bare Si(100) in the p(2×2) buckled-dimer reconstruction, F atom (in F3S; bonded to S; F-S 1.61 Å) of reacted SF6 (split into F3S (on Si) and 3 × F (on Si)), surface coverage 0.85 nm⁻² | r2SCAN+rVV10 (remark: other products may be lower) | perpendicular height above the outermost heavy atom of the adsorbate-free substrate 1.3 Å
OH-terminated m-HfO2(-111) (terminal OH: 2.3 nm⁻², bridging OH: 2.3 nm⁻²), O atom (in C5MoO5; bonded to C; O-C 1.15 Å) of the adsorbed product of the step Mo(CO)6 → Mo(CO)5* + CO, surface coverage 0.76 nm⁻² | r2SCAN+rVV10 (remark: the product may have lower forms) | perpendicular height above the outermost heavy atom of the adsorbate-free substrate 4.3 Å
AlN(0001), with three F for every four top Al atoms, Cl atom (in Cl3Si; bonded to Si; Cl-Si 2.04 Å) of reacted SiCl4 (split into Cl3Si (on F) and Cl (on Al)), coverage 1.00 per nm² | r2SCAN+rVV10 (remark: the slab has an unscreened polarization field; other products may be lower) | perpendicular height above the outermost heavy atom of the adsorbate-free substrate 1.0 Å
bare RuAl(110), Co atom (bonded to 3 C and N, and to 2 Al and Ru of the surface) of intact adsorbed Co(CO)3(NO), coverage 1.00 per nm² | r2SCAN+rVV10 (remark: at best metastable, as a reacted form is lower) | perpendicular height above the outermost heavy atom of the adsorbate-free substrate 1.8 Å
bare, unpassivated (001) surface of the C54 polymorph of TiSi2, Cl atom (in Cl4Ta; bonded to Ta, and to Ti of the surface; Cl-Ta 2.53 Å, Cl-surface Ti 2.90 Å) of reacted TaCl5 (split into Cl4Ta (on Si and Ti) and Cl (on Ti)), surface coverage 0.64 nm⁻² | r2SCAN+rVV10 (remark: the thin slab distorts; the surface is metastable, as it has a lower form; other products may be lower) | perpendicular height above the outermost heavy atom of the adsorbate-free substrate 2.5 Å
distorted, bare (100) slab of cubic TaN, F atom (bonded to Ta of the surface; F-surface Ta 1.88 Å) of reacted NF3 (split into N (on Ta) and 3 × F (on Ta)), surface coverage 0.65 nm⁻² | r2SCAN+rVV10 (remark: the thin slab distorts; the surface is metastable, as it has a lower form; other products may be lower) | perpendicular height above the outermost heavy atom of the adsorbate-free substrate 1.5 Å
monoclinic ZrO2(-111) hydroxylated to 4.5 bridged OH groups/nm², Mo atom (bonded to 2 O and 2 Cl, and to 2 O of the surface) of intact adsorbed MoO2Cl2, surface coverage 0.75 nm⁻² | r2SCAN+rVV10 (remark: a bond of the surface opens) | perpendicular height above the outermost heavy atom of the adsorbate-free substrate 1.0 Å
bare Mo(110), Cl atom (in Cl3W; bonded to W, and to 2 Mo of the surface; Cl-W 2.44 Å, Cl-surface Mo 2.60 to 2.65 Å) of the adsorbed product of the step WCl4* → WCl3* + Cl* (earlier: WCl5 dissociates at its bond to Cl), coverage 0.89 per nm² | r2SCAN+rVV10 (remark: the product may have lower forms) | perpendicular height above the outermost heavy atom of the adsorbate-free substrate 2.3 Å